{"compound": "Sn₂InYBr₈", "space_group": "P2/m, no. 10", "method": "r²SCAN+rVV10", "mean Bader atomic volume of yttrium [Å³]": 15.0, "mean Bader atomic volume of indium [Å³]": 29.7, "mean Bader atomic volume of tin [Å³]": 24.3, "mean Bader atomic volume of bromine [Å³]": 40.0}
{"compound": "LaYZnIn", "space_group": "F-43m", "method": "r2SCAN meta-GGA", "mean Bader atomic volume of lanthanum [Å³]": 25.2, "mean Bader atomic volume of yttrium [Å³]": 19.1, "mean Bader atomic volume of zinc [Å³]": 27.6, "mean Bader atomic volume of indium [Å³]": 36.1}
{"compound": "PuPb₃O₆", "space_group": "R-3, no. 148", "method": "r²SCAN+U", "mean Bader atomic volume of lead [Å³]": 23.2, "mean Bader atomic volume of plutonium [Å³]": 14.0, "mean Bader atomic volume of oxygen [Å³]": 14.8}
{"compound": "CsYZnCl6", "space_group": "P312", "method": "r²SCAN+rVV10", "mean Bader atomic volume of cesium [Å³]": 38.9, "mean Bader atomic volume of yttrium [Å³]": 13.9, "mean Bader atomic volume of zinc [Å³]": 10.4, "mean Bader atomic volume of chlorine [Å³]": 32.9}
{"compound": "Ir₃RhLa₂P₄", "space_group": "P-4m2, no. 115", "method": "r2SCAN meta-GGA", "mean Bader atomic volume of lanthanum [Å³]": 19.1, "mean Bader atomic volume of rhodium [Å³]": 16.8, "mean Bader atomic volume of iridium [Å³]": 18.8, "mean Bader atomic volume of phosphorus [Å³]": 14.8}
{"compound": "AuAgScY", "space_group": "P4mm, no. 99", "method": "r2SCAN meta-GGA", "mean Bader atomic volume of yttrium [Å³]": 16.4, "mean Bader atomic volume of scandium [Å³]": 11.6, "mean Bader atomic volume of silver [Å³]": 28.2, "mean Bader atomic volume of gold [Å³]": 29.7}
{"compound": "ScH₆P₃O₁₂", "space_group": "R3c, no. 161", "method": "r2SCAN meta-GGA", "mean Bader atomic volume of scandium [Å³]": 8.2, "mean Bader atomic volume of hydrogen [Å³]": 1.7, "mean Bader atomic volume of phosphorus [Å³]": 2.9, "mean Bader atomic volume of oxygen [Å³]": 18.0}
{"compound": "CrCeNa₂Se₄", "space_group": "P2/m, no. 10", "method": "r2SCAN meta-GGA", "mean Bader atomic volume of sodium [Å³]": 9.8, "mean Bader atomic volume of cerium [Å³]": 20.0, "mean Bader atomic volume of chromium [Å³]": 12.2, "mean Bader atomic volume of selenium [Å³]": 35.8}
{"compound": "Rb3Hg2Cl7", "space_group": "I4/mmm", "method": "r²SCAN+rVV10", "mean Bader atomic volume of rubidium [Å³]": 29.5, "mean Bader atomic volume of mercury [Å³]": 18.8, "mean Bader atomic volume of chlorine [Å³]": 32.5}
{"compound": "BiPt₂Ca₅", "space_group": "I4/mcm, no. 140", "method": "r2SCAN meta-GGA", "mean Bader atomic volume of calcium [Å³]": 16.4, "mean Bader atomic volume of platinum [Å³]": 40.9, "mean Bader atomic volume of bismuth [Å³]": 61.3}
{"compound": "BiZnCrO5", "space_group": "P21/c", "method": "r²SCAN+U", "mean Bader atomic volume of bismuth [Å³]": 20.1, "mean Bader atomic volume of zinc [Å³]": 9.0, "mean Bader atomic volume of chromium [Å³]": 7.8, "mean Bader atomic volume of oxygen [Å³]": 14.7}
{"compound": "MnPd4Al", "space_group": "Cmmm", "method": "r2SCAN meta-GGA", "mean Bader atomic volume of manganese [Å³]": 10.2, "mean Bader atomic volume of palladium [Å³]": 17.8, "mean Bader atomic volume of aluminum [Å³]": 6.3}
{"compound": "AlAu₄Y₂Si₃", "space_group": "P-4m2, no. 115", "method": "r2SCAN meta-GGA", "mean Bader atomic volume of yttrium [Å³]": 15.7, "mean Bader atomic volume of gold [Å³]": 25.2, "mean Bader atomic volume of aluminum [Å³]": 7.3, "mean Bader atomic volume of silicon [Å³]": 15.5}
{"compound": "Sr2SiS4", "space_group": "P21/m", "method": "r2SCAN meta-GGA", "mean Bader atomic volume of strontium [Å³]": 19.1, "mean Bader atomic volume of silicon [Å³]": 5.4, "mean Bader atomic volume of sulfur [Å³]": 32.2}
{"compound": "La2Pd4Ge3Bi", "space_group": "P-4m2", "method": "r2SCAN meta-GGA", "mean Bader atomic volume of lanthanum [Å³]": 22.4, "mean Bader atomic volume of palladium [Å³]": 20.8, "mean Bader atomic volume of germanium [Å³]": 18.7, "mean Bader atomic volume of bismuth [Å³]": 24.4}
{"compound": "GaCuPdMg", "space_group": "F-43m, no. 216", "method": "r2SCAN meta-GGA", "mean Bader atomic volume of magnesium [Å³]": 5.3, "mean Bader atomic volume of palladium [Å³]": 21.4, "mean Bader atomic volume of copper [Å³]": 15.8, "mean Bader atomic volume of gallium [Å³]": 15.2}
{"compound": "Mo₃TaB₂C₂", "space_group": "Amm2, no. 38", "method": "r2SCAN meta-GGA", "mean Bader atomic volume of tantalum [Å³]": 10.9, "mean Bader atomic volume of molybdenum [Å³]": 12.1, "mean Bader atomic volume of boron [Å³]": 8.3, "mean Bader atomic volume of carbon [Å³]": 10.2}
{"compound": "C₃H₁₁N₁₁O₃", "space_group": "P-1, no. 2", "method": "r²SCAN+rVV10", "mean Bader atomic volume of carbon [Å³]": 6.4, "mean Bader atomic volume of hydrogen [Å³]": 3.9, "mean Bader atomic volume of oxygen [Å³]": 14.7, "mean Bader atomic volume of nitrogen [Å³]": 12.4}
{"compound": "epsilon-TiO", "method": "r²SCAN+U", "mean Bader atomic volume of titanium [Å³]": 10.8, "mean Bader atomic volume of oxygen [Å³]": 10.2}
{"compound": "NiFeYP₂", "space_group": "I-4m2, no. 119", "method": "r2SCAN meta-GGA", "mean Bader atomic volume of yttrium [Å³]": 13.9, "mean Bader atomic volume of iron [Å³]": 11.3, "mean Bader atomic volume of nickel [Å³]": 11.6, "mean Bader atomic volume of phosphorus [Å³]": 16.8}
{"compound": "PbNa₄F₆", "space_group": "Cmcm, no. 63", "method": "r2SCAN meta-GGA", "mean Bader atomic volume of sodium [Å³]": 7.9, "mean Bader atomic volume of lead [Å³]": 20.0, "mean Bader atomic volume of fluorine [Å³]": 16.1}
{"compound": "YSrCsCl₆", "space_group": "P312, no. 149", "method": "r²SCAN+rVV10", "mean Bader atomic volume of cesium [Å³]": 40.0, "mean Bader atomic volume of strontium [Å³]": 19.0, "mean Bader atomic volume of yttrium [Å³]": 14.0, "mean Bader atomic volume of chlorine [Å³]": 37.5}
{"compound": "CaVP₂O₈", "space_group": "C2/m, no. 12", "method": "r²SCAN+U", "mean Bader atomic volume of calcium [Å³]": 12.5, "mean Bader atomic volume of vanadium [Å³]": 6.8, "mean Bader atomic volume of phosphorus [Å³]": 2.8, "mean Bader atomic volume of oxygen [Å³]": 14.8}
{"compound": "Zn₃AuSc₄", "space_group": "P4/mmm, no. 123", "method": "r2SCAN meta-GGA", "mean Bader atomic volume of scandium [Å³]": 11.9, "mean Bader atomic volume of gold [Å³]": 30.7, "mean Bader atomic volume of zinc [Å³]": 23.6}
{"compound": "MoMnTlF₆", "space_group": "P-31c, no. 163", "method": "r²SCAN+U", "mean Bader atomic volume of thallium [Å³]": 32.2, "mean Bader atomic volume of manganese [Å³]": 10.4, "mean Bader atomic volume of molybdenum [Å³]": 13.3, "mean Bader atomic volume of fluorine [Å³]": 16.4}
{"compound": "U2Cu2As3O", "space_group": "P4/nmm", "method": "r2SCAN meta-GGA", "mean Bader atomic volume of uranium [Å³]": 19.3, "mean Bader atomic volume of copper [Å³]": 12.8, "mean Bader atomic volume of arsenic [Å³]": 21.5, "mean Bader atomic volume of oxygen [Å³]": 11.1}
{"compound": "ZnSn2Br6", "space_group": "C2/c", "method": "r²SCAN+rVV10", "mean Bader atomic volume of zinc [Å³]": 14.1, "mean Bader atomic volume of tin [Å³]": 24.8, "mean Bader atomic volume of bromine [Å³]": 38.4}
{"compound": "HfZrP2", "space_group": "P-3m1", "method": "r2SCAN meta-GGA", "mean Bader atomic volume of hafnium [Å³]": 13.3, "mean Bader atomic volume of zirconium [Å³]": 13.6, "mean Bader atomic volume of phosphorus [Å³]": 23.2}
{"compound": "Ag₆Se₂S", "space_group": "C2/c, no. 15", "method": "r2SCAN meta-GGA", "mean Bader atomic volume of silver [Å³]": 22.6, "mean Bader atomic volume of selenium [Å³]": 29.2, "mean Bader atomic volume of sulfur [Å³]": 21.3}
{"compound": "Ru₂AgBa₃O₉", "space_group": "P-3m1, no. 164", "method": "r2SCAN meta-GGA", "mean Bader atomic volume of silver [Å³]": 14.3, "mean Bader atomic volume of barium [Å³]": 22.0, "mean Bader atomic volume of ruthenium [Å³]": 9.7, "mean Bader atomic volume of oxygen [Å³]": 12.3}
{"compound": "Mg₂SrO₃", "space_group": "Immm, no. 71", "method": "r2SCAN meta-GGA", "mean Bader atomic volume of strontium [Å³]": 16.2, "mean Bader atomic volume of magnesium [Å³]": 4.7, "mean Bader atomic volume of oxygen [Å³]": 15.9}
{"compound": "BaCoPO₄F", "space_group": "P2₁2₁2₁, no. 19", "method": "r²SCAN+U", "mean Bader atomic volume of barium [Å³]": 23.1, "mean Bader atomic volume of cobalt [Å³]": 9.9, "mean Bader atomic volume of phosphorus [Å³]": 2.8, "mean Bader atomic volume of oxygen [Å³]": 14.2, "mean Bader atomic volume of fluorine [Å³]": 13.5}